DFT results

formula  symmetry  system  functional  remark  result
Si2N2O glass  -  reaction Si-O + HBr → Si-Br + H-O of one molecule with one Si-O bond, at one 1.63 Å bond picked for a low transition state and for a low product, with the attacked Si bonded to 3 O and 1 N, and the leaving O to 2 Si at an angle of 120° to the bond  transition-state theory on r2SCAN+rVV10  not checked against measurements; a learned potential made the glass; rough, as the saddle's unstable mode wasn't resolved; the attacked bond doesn't fully break; no tunnelling or back reaction  log10 of the prefactor in s⁻¹ (including the zero-point term, 900 °C) 11.9
amorphous In-Ga-Zn oxide (In:Ga:Zn = 1:2:1)  -  Ga atom (bonded to 4 O; 3.94 Å from the defect) at an O vacancy (charge +2; the missing O was bonded to 2 In and 1 Ga; nearest metals Ga at 2.0 Å, In at 2.0 Å, In at 2.9 Å, In at 3.4 Å and Ga at 3.5 Å)  LAK on r2SCAN geometries  such values missed their lab check; a learned potential made the glass; includes a lasting rearrangement of the glass  quadrupole coupling C_Q of ⁷¹Ga 6.8 MHz
gas-phase electron-impact dissociative ionization e + SnCl2(C2H4) → SnCl2⁺ + C2H4 + 2e  -  -  ωB97M-V//ωB97X-D3(BJ)  not checked against measurements  thermochemical threshold energy at 0 K 10.28 eV
a-Si3N4 slab terminated by NH2 (4.3 nm⁻²) and NH (4.3 nm⁻²)  -  reaction EtSH → SEt* + H* (by S-H scission, opening one of the surface's Si-N bonds; EtSH = ethanethiol), 1.16 nm² cell  HSE06-D3(BJ)//r2SCAN+rVV10  not checked against measurements; its edge-sharing tetrahedra may be unusually reactive; one patch of a glass that a learned potential made; the slab has a lower form  reaction energy (from the separated reactants to the adsorbed products) -0.62 eV
amorphous HfO2  -  one He atom, at one cell's bottleneck, in a ring of 4 Hf and 4 O atoms, centred 1.38 Å from the nearest atom of the undisturbed glass, closest contact He to O 1.94 Å  r2SCAN on r2SCAN+rVV10 geometries  not checked against measurements; a learned potential made the glass; bonds of the glass change  barrier to permeation (highest point of the easiest path through the glass, relative to the free gas) 2.31 eV; barrier to diffusion (highest point of the easiest path through the glass, relative to the lowest site) 1.85 eV
H2(a) + O(a) → OH(a) + H(a) on Ru(10-11)  -  -  optB88-vdW//rev-vdW-DF2  the same calculation in rev-vdW-DF2 missed its lab check  activation barrier from the separately adsorbed reactants 1.03 eV
2H-MoSe2 (P63/mmc) with a substitutional N_Se density of 5.0×10²⁰ cm⁻³ (1.56% of the Se sublattice)  -  bulk layered crystal, periodic array of neutral dopants, at the undoped r2SCAN+rVV10 lattice, no spin-orbit coupling  r2SCAN on r2SCAN+rVV10 geometries  not checked against measurements; its carriers are neither clearly free nor bound  energy of the conduction valley at 0.25 of the way from K to H relative to the band edge (undoped host) 0.179 eV; change on doping in the energy of the conduction valley at 0.25 of the way from K to H relative to the band edge -0.084 eV; depth of the valence valley at K below the valence band edge (undoped host) 0.322 eV
hexagonal gallium nitride  -  germanium on the nitrogen site (Ge(N)), net spin 3 μB at charge +2 and 2 μB at charge +1, in a metastable form at charge +1  HSE06  -  transition level above valence band (+2/+1) 0.87 eV; transition level below conduction band (+2/+1) 2.35 eV
2H-aluminum nitride  -  selenium on the nitrogen site (Se(N)), charge +1, no free-carrier scattering, 1e20 defects/cm³, averaged over directions  PBEsol (partly with r2SCAN force constants) + T-matrix and Boltzmann transport  the same calculation in r2SCAN missed its lab check on dopants that give free carriers; the defect's scattering is probably a little low  lattice thermal conductivity at 300 K (with only the defect's force-constant change) 180 W/(m K)
*CHCHC → *CHC + *CH on the Si-terminated (111) facet of NiSi2  -  -  optB88-vdW//rev-vdW-DF2  not checked against measurements  reaction energy (each species adsorbed separately) 1.50 eV
an N dangling bond (backed by two Si) near the interface of Si3N4 on Si(001)  -  1.6 Å into the amorphous Si3N4 from interface 1, total charge +1, reaction: N-H + H in a bond of the channel → bare N + H2  HSE06  one path at one site in one model; not checked against measurements  forward barrier 2.61 eV
the reaction cyclo[C(CH)CCHCHCH]* → CHCCHCHCHC* on Si-terminated IrSi(011) (axes b < a < c)  -  -  rev-vdW-DF2  not checked against measurements  reaction energy (each species adsorbed separately) 0.92 eV
HF-induced splitting of the Si–N bond in a water-solvated silicon nitride cluster (Si(NH2)3-NHSiH3)  -  3 further explicit waters, etchant at 1 mol/L, associative path  LC-ωPBE-D3(BJ)/SMD//B3LYP-D4  this method missed its lab check; in ωB97M-V/SMD it lies below a neighboring minimum, so is no barrier from that side  Gibbs energy of the second transition state relative to the separated reactants (H transfer, 25 °C) -1.2 kJ/mol; Gibbs energy of the fourth transition state relative to the separated reactants (Si-N breaks, 25 °C) -4.0 kJ/mol
clean Si(001)-(2×1) with a top layer of Sb  -  reaction Ge (adatom) + Sb (top layer) → Ge (top layer) + Sb (adatom) (incorporation of an adatom), 2.36 nm² cell  rev-vdW-DF2//r2SCAN+rVV10  not checked against measurements; includes a rearrangement of the surface  incorporation energy (negative if favourable) 0.26 eV
zinc-blende GaAs  F-43m  interstitial Cu, charge +1  HSE06 (partly with r2SCAN force constants) + T-matrix  not checked against measurements; the defect's scattering is probably a little low; a weak resonance can come from the cell's size; rough, as it relaxed to another structure than r2SCAN's; that move may be an artifact of one k-point  resonant phonon-scattering frequency 1.5 THz
H-transfer step from adsorbed SiHI3 to the Cu(111) surface, SiHI3* → SiI3* + H*  -  -  harmonic transition-state theory on optB88-vdW//rev-vdW-DF2  the same calculation in rev-vdW-DF2 missed its lab check on barriers; it probably has a faster way to split; no saddle was found on the path; further bonds break past the saddle  log10 of the forward rate constant in s⁻¹ (200 °C) 10.8; log10 of the forward rate constant in s⁻¹ (300 °C) 11.3; log10 of the forward rate constant in s⁻¹ (400 °C) 11.6; log10 of the backward rate constant in s⁻¹ (300 °C, per site at unit coverages) 2.5; log10 of the reaction probability per collision from the gas (300 °C) 0.0